Simulation summary

Task: estimate the DFT (r2SCAN) result for hexagonal RbGd2H2S2 (P63/mmc).
Answer: shear modulus 32 GPa and Young's modulus (Y) 80 GPa

Q: What does r2SCAN+rVV10 give for Tl3VO4 (P63)?
A: The calculated VBM–CBM gap is 2.79 eV.